Computed values

Calculations on orthorhombic ZnMgSiO4 [Imma] (biaxial ε∥ = -0.8%, (001) plane) with MACE-MPA-0 (machine-learned potential) yield a cell volume per atom of 10.1 Å³ per atom.
With HSE06@PBE, we obtain for orthorhombic AlB5N6 [Amm2] a calculated band gap of 4.24 eV.
Calculations on hexagonal zirconium arsenide (ZrAs) [P63/mmc] (initial structure: wurtzite) with GGA-PBE yield a mass per unit volume of 5.524 g/cm3, an average nearest-neighbor distance of 2.673 angstrom, an a-axis length of 4.630 angstrom, a c-axis length of 5.381 angstrom and a smallest separation between any zirconium atom and another atom of 2.673 angstrom.
Calculations on Zn7S6Se [Imm2] (-1.5% biaxial strain in the (001) plane) with Stillinger-Weber (force field) yield a cell volume per atom of 20.1 Å³ per atom.
Calculations on tetragonal niobium manganese nitride (NbMnN) [I41md] with GGA-PBEsol yield a net magnetization of 0.00 μ_B/atom.
With MACE-MPA-0 (machine-learned potential), we obtain for monoclinic NaHTeO4 [P21/c] an E_form of -1.26 eV atom⁻¹.
Calculations on trigonal Mg3SSe2 [P3m1] with GGA-PBEsol yield a harmonic average of the effective mass of holes over crystal directions of 0.570 m₀.
With GGA-PBEsol, we obtain for CdZnS2 [Pm] a harmonic average of the effective mass of holes over crystal directions of 0.353 m₀.
With DFT-LDA, we obtain for tetragonal magnesium cadmium copper oxide (Mg2CdCuO4) [P4mm] (remark: doubtful) an electronic DOS in a window of about ±0.2 eV centered on the Fermi energy of 0.111 states/eV per atom.
Calculations on tetragonal hafnium tin oxide (HfSnO4) [I41/a] with PET-OMAD-S (machine-learned potential) yield a cell volume per atom of 11.2 Å³ per atom.
Calculations on WO3 [Pm-3m] with HSE06@PBE yield a calculated lowest direct band-gap energy E_dir of 3.225 eV. Experimentally, WO3 (P21/c) has a smallest direct gap of 3.5 eV (direct optical gap, photoelectrochemical).
Calculations on rhombohedral cadmium zinc selenide (CdZnSe2) [R3m] with PBE+D4 yield a cell volume per atom of 25.6 Å³ per atom.